1. AlB2-type VB2 (space group P6/mmm), (10-11) surface, 11.7 Å film: GGA-PBEsol surface energy σ 2.4 J/m^2
2. Ga₄Ge₄TeS₃ (space group Pm, #6): TASK computed band gap 1.1 eV
3. MgSc2SnO6 (space group P-3m1), (10-10) surface, 8.7 Å film: HSE computed minimum direct band gap 2.987 eV
4. Rh₂InSn, (100)-oriented film, about 9 Å thick ({110} on the underlying cubic axes), with Ga for the outermost In: vdW-DF2 electron work function 4.6 eV
5. Cu2SnP2 (space group P-3m1): GGA-PBEsol (remark: without LO-TO splitting) highest Γ-point phonon frequency 306 cm⁻¹
6. Fe₃GaGe₂ (space group P6/mmm, #191), neutral boron at an interstitial site (Bᵢ), 36-atom cell: PBEsol+DMFT largest lasting magnetic moment of any d shell in the paramagnetic regime 1.421 μ_B, maximum instantaneous local moment of a d shell 2.105 μ_B
7. HgP2 (space group Pna21), (100) surface, 4.9 Å film: GAM (remark: doubtful: it includes the strain energy of another functional's geometry) surface energy σ 0.3 J/m^2
8. Au₃In₄Sn₂ (space group P3̄m1, #164): r²SCAN unit cell dimension a 4.655 angstrom, cell parameter along the c axis 11.60 angstrom
9. MnVSn₂Se₈ (space group P1̄, #2): rVV10 (remark: not the ground state; doubtful: it relaxed to a cell whose proportions differ from the given one's by over 8%) total magnetic moment per atom 0.3 Bohr magnetons per atom
10. PdGeSe₄, neutral palladium vacancy (VPd) in a sheet, 36-atom cell: TASK electron work function 5.9 eV
11. RbKAuBr4 (space group Pmmm): GGA-PBEsol longitudinal wave speed cL in a polycrystal 2.179 km/s, isotropic aggregate VS 1.226 km/s, Debye temperature from elastic constants 124.3 K
12. B2 TiRu (space group Pm3̄m, #221), molybdenum incorporated on the ruthenium sublattice (MoRu), 1 in 16: r²SCAN unit cell dimension a 3.071 angstrom, mean dopant-site bond length (CN = 8) 2.655 angstrom, relative change in mean atomic volume 0.420 %
13. Ba₄P₂O (space group Cmce, #64), (110)-oriented surface, 16.2 Å film: vdW-DF-C09 computed band gap 1.3 eV
14. TaTe4 (space group Cccm): r²SCAN computed electronic gap between occupied and empty levels 0.000 eV
15. NaBeP (space group P6̄m2, #187): GGA-PBEsol E_f -0.4 eV/atom
16. Pt₅TlAs (space group P4/mmm, #123): LAK D(E) averaged from about 0.4 eV below to about 0.4 eV above EF 0.216 states/eV per atom
17. Ti₂Ru₃IrAl₂ (space group P4/mmm, #123), neutral titanium-on-ruthenium antisite (TiRu) (next to 8 Ti), 32-atom cell: SCAN D(E) averaged from about 0.4 eV below to about 0.4 eV above EF 0.438 states/eV per atom
18. VOF (space group P4₁2₁2, #92), neutral fluorine vacancy (Vac_F), 24-atom cell: HSE computed largest spacing between adjacent energy levels near the Fermi level 1.395 eV, computed electronic gap between occupied and empty levels 1.395 eV, M_tot per cell 17 μ_B, largest atomic spin magnetic moment 1.758 μ_B
19. SnSi₄C₃Ge₂ (space group Imm2, #44): r²SCAN D(E) averaged from about 0.2 eV below to about 0.2 eV above EF 0.144 states/eV per atom
20. Zr6RuBi2 (space group P31m), neutral Ru-on-Bi antisite, 27-atom cell, from the pure elements: optB86b-vdW (remark: doubtful: it includes the strain energy of another functional's geometry) formation energy E_f 1.4 eV
21. Bi2O2Te (space group I4/mmm): GGA-PBEsol volume 20 Å3/atom
22. CuHfNS (space group R-3m), (11-20) surface, 9.0 Å film: TASK EA 3.3 eV
23. AuIn (space group P6₃/mmc, #194), (101̄0)-oriented surface, 3.7 Å film: GGA-PBEsol electron work function 4.1 eV
24. L12 TiPd₃, antimony incorporated on the titanium sublattice (SbTi), 1 in 8: HSE (remark: doubtful: it includes the strain energy of another functional's geometry) ΔE_sub 0.8 eV
25. Y₂CF₂ (space group P3̄m1, #164), (112̄0)-oriented surface, 7.3 Å film: HSE03+SOC EA 1.6 eV
26. Ag₂HgGeSe₃Te (space group Cm, #8): MACE-MPA-0 (machine-learned potential) GH 11.29 GPa, E_VRH 30.77 GPa, polycrystalline Poisson's ratio ν (Hill average) 0.363, longitudinal wave speed cL in a polycrystal 2.931 km/s, isotropic aggregate VS 1.360 km/s, Debye temperature from elastic constants 148.4 K
27. Yb₃GdCu₈ (space group P4̄m2, #115): r²SCAN E_f -0.2 eV/atom
28. MgZrCo₂ (space group Fm3̄m, #225), (110)-oriented surface, 6.5 Å film: HSEsol+SOC (remark: doubtful: it includes the strain energy of another functional's geometry) surface energy σ 2.4 J/m^2
29. SnS₂ (space group R3̄m, #166), titanium incorporated on the tin sublattice (TiSn) (site 1 of 2), 1 in 12: r²SCAN+rVV10 ΔE_sub -2.3 eV
30. Ta2Pt9Ag (space group P4/mmm), neutral Ta vacancy, 24-atom cell: HSE D(E) averaged from about 0.4 eV below to about 0.4 eV above EF 0.572 states/eV per atom
31. InGa3Al2P3Sb2As (space group P1): GGA-PBEsol (remark: doubtful: the gap is so narrow that the bands may be crossed or inverted) computed band gap 0.1 eV
32. YAgAl2 (space group C2/m), neutral Y vacancy (16-fold site), 36-atom cell, from the pure elements: HSE (remark: doubtful: it includes the strain energy of another functional's geometry) formation energy E_f 2.9 eV